Within DFT-r2SCAN, Cr2Co5Ir (#38) is found to have a ΔH_f of 0.05 eV atom⁻¹.
Within DFT-r2SCAN, Nb3C2As (#194) is found to have a ΔH_f of -0.65 eV atom⁻¹.